First-principles data

an isolated pair of neutral As and Sb atoms, lowest electronic state found, relative to the separate atoms; scalar-relativistic PBE0 (remark: not checked against measurements); interaction energy ΔE_int at 2.2 Å: -3.029 eV
Ga–W pair (neutral atoms, isolated), lowest state found, referenced to the free atoms; scalar-relativistic LDA (remark: not checked against measurements; lacks spin-orbit coupling, which matters here); interaction energy ΔE_int at 1 Å: 166.8 eV; interaction energy ΔE_int at 1.1 Å: 104.4 eV; interaction energy ΔE_int at 1.2 Å: 65.72 eV; interaction energy ΔE_int at 1.3 Å: 41.37 eV; interaction energy ΔE_int at 1.4 Å: 25.92 eV; interaction energy ΔE_int at 1.5 Å: 15.97 eV
isolated system of two neutral cadmium atoms, lowest state found, referenced to the free atoms; scalar-relativistic Hartree-Fock (remark: not checked against measurements); interaction energy ΔE_int at 2.4 Å: 1.655 eV; interaction energy ΔE_int at 2.6 Å: 0.980 eV; interaction energy ΔE_int at 2.8 Å: 0.624 eV; interaction energy ΔE_int at 3 Å: 0.399 eV
isolated system of two neutral titanium atoms, lowest state found, referenced to the free atoms; scalar-relativistic ωB97M-V (remark: not checked against measurements); interaction energy ΔE_int at 1.1 Å: 39.50 eV; interaction energy ΔE_int at 1.2 Å: 23.52 eV; interaction energy ΔE_int at 1.3 Å: 13.34 eV; interaction energy ΔE_int at 1.4 Å: 7.070 eV; interaction energy ΔE_int at 1.5 Å: 3.443 eV; interaction energy ΔE_int at 1.6 Å: 1.394 eV
Sc–Cu pair (neutral atoms, isolated), lowest state found, referenced to the free atoms; scalar-relativistic ωB97M-V (remark: not checked against measurements); interaction energy ΔE_int at 0.5 Å: 1100.6 eV; interaction energy ΔE_int at 0.6 Å: 567.9 eV; interaction energy ΔE_int at 0.7 Å: 315.2 eV; interaction energy ΔE_int at 0.8 Å: 187.2 eV; interaction energy ΔE_int at 0.9 Å: 116.0 eV; interaction energy ΔE_int at 1 Å: 72.88 eV
an isolated pair of neutral P and V atoms, lowest electronic state found, relative to the separate atoms; scalar-relativistic r2SCAN (remark: not checked against measurements; r2SCAN's free V atom has a configuration that isn't the lowest in CCSD(T)); interaction energy ΔE_int at 0.8 Å: 178.2 eV; interaction energy ΔE_int at 0.9 Å: 108.0 eV; interaction energy ΔE_int at 1 Å: 65.48 eV; interaction energy ΔE_int at 1.1 Å: 40.61 eV; interaction energy ΔE_int at 1.2 Å: 25.15 eV; interaction energy ΔE_int at 1.3 Å: 15.45 eV
Ba–Bi pair (neutral atoms, isolated), lowest state found, referenced to the free atoms; scalar-relativistic Hartree-Fock (remark: not checked against measurements); interaction energy ΔE_int at 0.4 Å: 9653.4 eV; interaction energy ΔE_int at 0.45 Å: 6816.6 eV; interaction energy ΔE_int at 0.5 Å: 4973.3 eV; interaction energy ΔE_int at 0.6 Å: 2771.2 eV; interaction energy ΔE_int at 0.7 Å: 1627.9 eV; interaction energy ΔE_int at 0.8 Å: 1009.3 eV
an isolated pair of neutral Mn and Tl atoms, lowest electronic state found, relative to the separate atoms; scalar-relativistic PBE0 (remark: not checked against measurements); interaction energy ΔE_int at 0.3 Å: 11102.0 eV; interaction energy ΔE_int at 0.35 Å: 7342.5 eV; interaction energy ΔE_int at 0.4 Å: 4999.0 eV; interaction energy ΔE_int at 0.45 Å: 3527.3 eV; interaction energy ΔE_int at 0.5 Å: 2557.8 eV; interaction energy ΔE_int at 0.6 Å: 1390.3 eV
Pd–Ir pair (neutral atoms, isolated), lowest state found, referenced to the free atoms; scalar-relativistic CCSD(T) (remark: not checked against measurements; lacks spin-orbit coupling, which matters here); interaction energy ΔE_int at 1.8 Å: 3.559 eV; interaction energy ΔE_int at 2 Å: -0.360 eV; interaction energy ΔE_int at 2.2 Å: -1.550 eV
an isolated pair of neutral P and Ga atoms, lowest electronic state found, relative to the separate atoms; scalar-relativistic MP2 (remark: not checked against measurements); interaction energy ΔE_int at 0.5 Å: 913.5 eV; interaction energy ΔE_int at 0.6 Å: 517.6 eV; interaction energy ΔE_int at 0.7 Å: 289.9 eV; interaction energy ΔE_int at 0.8 Å: 168.9 eV; interaction energy ΔE_int at 0.9 Å: 103.3 eV; interaction energy ΔE_int at 1 Å: 65.64 eV
Sr–Cd pair (neutral atoms, isolated), lowest state found, referenced to the free atoms; scalar-relativistic r2SCAN (remark: not checked against measurements); interaction energy ΔE_int at 0.7 Å: 918.6 eV; interaction energy ΔE_int at 0.8 Å: 556.0 eV; interaction energy ΔE_int at 0.9 Å: 338.7 eV; interaction energy ΔE_int at 1 Å: 212.7 eV; interaction energy ΔE_int at 1.1 Å: 138.1 eV; interaction energy ΔE_int at 1.2 Å: 92.08 eV
an isolated pair of neutral In and W atoms, lowest electronic state found, relative to the separate atoms; scalar-relativistic ωB97M-V (remark: not checked against measurements); interaction energy ΔE_int at 0.9 Å: 435.4 eV; interaction energy ΔE_int at 1 Å: 273.2 eV
Cr–Os pair (neutral atoms, isolated), lowest state found, referenced to the free atoms; scalar-relativistic LDA (remark: not checked against measurements); interaction energy ΔE_int at 0.7 Å: 680.6 eV; interaction energy ΔE_int at 0.8 Å: 379.3 eV; interaction energy ΔE_int at 0.9 Å: 216.3 eV
C–Ne pair (neutral atoms, isolated), lowest state found, referenced to the free atoms; scalar-relativistic r2SCAN (remark: not checked against measurements); interaction energy ΔE_int at 0.7 Å: 53.55 eV; interaction energy ΔE_int at 0.8 Å: 30.72 eV; interaction energy ΔE_int at 0.9 Å: 18.23 eV; interaction energy ΔE_int at 1 Å: 11.24 eV; interaction energy ΔE_int at 1.1 Å: 7.217 eV; interaction energy ΔE_int at 1.2 Å: 4.796 eV
O–Ti pair (neutral atoms, isolated), lowest state found, referenced to the free atoms; scalar-relativistic MP2 (remark: not checked against measurements); interaction energy ΔE_int at 0.4 Å: 786.6 eV; interaction energy ΔE_int at 0.45 Å: 582.0 eV; interaction energy ΔE_int at 0.5 Å: 428.0 eV; interaction energy ΔE_int at 0.6 Å: 227.5 eV; interaction energy ΔE_int at 0.7 Å: 121.2 eV; interaction energy ΔE_int at 0.8 Å: 64.89 eV
Sb–I pair (neutral atoms, isolated), lowest state found, referenced to the free atoms; scalar-relativistic PBE0 (remark: not checked against measurements); interaction energy ΔE_int at 1.4 Å: 63.57 eV; interaction energy ΔE_int at 1.5 Å: 43.51 eV; interaction energy ΔE_int at 1.6 Å: 29.44 eV; interaction energy ΔE_int at 1.8 Å: 12.39 eV; interaction energy ΔE_int at 2 Å: 3.915 eV; interaction energy ΔE_int at 2.2 Å: -0.108 eV
Ne–Cd pair (neutral atoms, isolated), lowest state found, referenced to the free atoms; scalar-relativistic PBE0 (remark: not checked against measurements); interaction energy ΔE_int at 1.1 Å: 55.76 eV; interaction energy ΔE_int at 1.2 Å: 35.67 eV; interaction energy ΔE_int at 1.3 Å: 22.88 eV; interaction energy ΔE_int at 1.4 Å: 14.82 eV; interaction energy ΔE_int at 1.5 Å: 9.730 eV; interaction energy ΔE_int at 1.6 Å: 6.495 eV
an isolated pair of neutral H and Te atoms, lowest electronic state found, relative to the separate atoms; scalar-relativistic MP2 (remark: not checked against measurements); interaction energy ΔE_int at 0.25 Å: 687.7 eV; interaction energy ΔE_int at 0.3 Å: 463.5 eV; interaction energy ΔE_int at 0.35 Å: 320.4 eV; interaction energy ΔE_int at 0.4 Å: 227.3 eV; interaction energy ΔE_int at 0.45 Å: 165.7 eV; interaction energy ΔE_int at 0.5 Å: 123.7 eV
Sc–Pb pair (neutral atoms, isolated), lowest state found, referenced to the free atoms; scalar-relativistic PBE0 (remark: not checked against measurements); interaction energy ΔE_int at 0.7 Å: 761.4 eV; interaction energy ΔE_int at 0.8 Å: 461.2 eV; interaction energy ΔE_int at 0.9 Å: 291.9 eV
Ar–Lu pair (neutral atoms, isolated), lowest state found, referenced to the free atoms; scalar-relativistic ωB97M-V (remark: not checked against measurements); interaction energy ΔE_int at 2.2 Å: 1.942 eV; interaction energy ΔE_int at 2.4 Å: 1.033 eV; interaction energy ΔE_int at 2.6 Å: 0.577 eV; interaction energy ΔE_int at 2.8 Å: 0.336 eV; interaction energy ΔE_int at 3 Å: 0.198 eV; interaction energy ΔE_int at 3.25 Å: 0.096 eV
Nb–Ru pair (neutral atoms, isolated), lowest state found, referenced to the free atoms; scalar-relativistic LDA (remark: not checked against measurements); interaction energy ΔE_int at 0.3 Å: 10681.5 eV; interaction energy ΔE_int at 0.35 Å: 7279.9 eV; interaction energy ΔE_int at 0.4 Å: 5136.4 eV; interaction energy ΔE_int at 0.45 Å: 3601.2 eV; interaction energy ΔE_int at 0.5 Å: 2599.4 eV; interaction energy ΔE_int at 0.6 Å: 1465.5 eV
H–Co pair (neutral atoms, isolated), lowest state found, referenced to the free atoms; scalar-relativistic r2SCAN (remark: not checked against measurements); interaction energy ΔE_int at 0.05 Å: 5398.6 eV; interaction energy ΔE_int at 0.07 Å: 3412.7 eV; interaction energy ΔE_int at 0.1 Å: 2018.2 eV; interaction energy ΔE_int at 0.125 Å: 1423.0 eV; interaction energy ΔE_int at 0.15 Å: 1054.1 eV; interaction energy ΔE_int at 0.2 Å: 628.2 eV
P–Ti pair (neutral atoms, isolated), lowest state found, referenced to the free atoms; scalar-relativistic CCSD(T) (remark: not checked against measurements); interaction energy ΔE_int at 1 Å: 70.62 eV; interaction energy ΔE_int at 1.1 Å: 44.23 eV; interaction energy ΔE_int at 1.2 Å: 28.07 eV; interaction energy ΔE_int at 1.3 Å: 17.91 eV; interaction energy ΔE_int at 1.4 Å: 10.98 eV; interaction energy ΔE_int at 1.5 Å: 5.998 eV
an isolated pair of neutral Mg and Ca atoms, lowest electronic state found, relative to the separate atoms; scalar-relativistic MP2 (remark: not checked against measurements; less sure, as one determinant describes the pair poorly); interaction energy ΔE_int at 1.4 Å: 19.11 eV; interaction energy ΔE_int at 1.5 Å: 14.40 eV; interaction energy ΔE_int at 1.6 Å: 11.23 eV; interaction energy ΔE_int at 1.8 Å: 7.360 eV; interaction energy ΔE_int at 2.4 Å: 2.329 eV; interaction energy ΔE_int at 2.6 Å: 1.683 eV
In–Pt pair (neutral atoms, isolated), lowest state found, referenced to the free atoms; scalar-relativistic LDA (remark: not checked against measurements); interaction energy ΔE_int at 0.9 Å: 473.9 eV; interaction energy ΔE_int at 1 Å: 298.9 eV
Ne–Cr pair (neutral atoms, isolated), lowest state found, referenced to the free atoms; scalar-relativistic ωB97M-V (remark: not checked against measurements); interaction energy ΔE_int at 1.5 Å: 4.806 eV; interaction energy ΔE_int at 1.6 Å: 3.173 eV; interaction energy ΔE_int at 1.8 Å: 1.591 eV; interaction energy ΔE_int at 2 Å: 0.854 eV; interaction energy ΔE_int at 2.2 Å: 0.479 eV; interaction energy ΔE_int at 2.4 Å: 0.294 eV
an isolated pair of neutral Fe and Ge atoms, lowest electronic state found, relative to the separate atoms; scalar-relativistic MP2 (remark: not checked against measurements); interaction energy ΔE_int at 1 Å: 96.82 eV; interaction energy ΔE_int at 1.3 Å: 20.98 eV; interaction energy ΔE_int at 1.8 Å: 1.077 eV; interaction energy ΔE_int at 2 Å: -0.403 eV
Be–Sn pair (neutral atoms, isolated), lowest state found, referenced to the free atoms; scalar-relativistic LDA (remark: not checked against measurements); interaction energy ΔE_int at 1.5 Å: 5.259 eV; interaction energy ΔE_int at 1.6 Å: 2.866 eV; interaction energy ΔE_int at 1.8 Å: -0.028 eV; interaction energy ΔE_int at 2 Å: -1.340 eV; interaction energy ΔE_int at 2.2 Å: -1.791 eV
an isolated pair of neutral Cd and Xe atoms, lowest electronic state found, relative to the separate atoms; scalar-relativistic MP2 (remark: not checked against measurements); interaction energy ΔE_int at 1.5 Å: 39.54 eV; interaction energy ΔE_int at 1.6 Å: 27.67 eV; interaction energy ΔE_int at 1.8 Å: 13.97 eV; interaction energy ΔE_int at 2 Å: 7.320 eV; interaction energy ΔE_int at 2.2 Å: 3.976 eV; interaction energy ΔE_int at 2.4 Å: 2.216 eV
an isolated pair of neutral Fe and Au atoms, lowest electronic state found, relative to the separate atoms; scalar-relativistic PBE0 (remark: not checked against measurements); interaction energy ΔE_int at 0.35 Å: 7384.2 eV; interaction energy ΔE_int at 0.4 Å: 5005.4 eV; interaction energy ΔE_int at 0.45 Å: 3514.5 eV; interaction energy ΔE_int at 0.5 Å: 2535.6 eV; interaction energy ΔE_int at 0.6 Å: 1366.4 eV; interaction energy ΔE_int at 0.7 Å: 749.6 eV
an isolated pair of neutral Ti and Ir atoms, lowest electronic state found, relative to the separate atoms; scalar-relativistic r2SCAN (remark: not checked against measurements; r2SCAN's free Ti atom has a configuration that isn't the lowest in CCSD(T); lacks spin-orbit coupling, which matters here); interaction energy ΔE_int at 1.6 Å: -1.007 eV; interaction energy ΔE_int at 1.8 Å: -4.672 eV
Be–La pair (neutral atoms, isolated), lowest state found, referenced to the free atoms; scalar-relativistic LDA (remark: not checked against measurements); interaction energy ΔE_int at 0.125 Å: 10270.5 eV; interaction energy ΔE_int at 0.15 Å: 7487.7 eV; interaction energy ΔE_int at 0.2 Å: 4355.2 eV; interaction energy ΔE_int at 0.25 Å: 2707.8 eV; interaction energy ΔE_int at 0.3 Å: 1782.6 eV; interaction energy ΔE_int at 0.35 Å: 1237.5 eV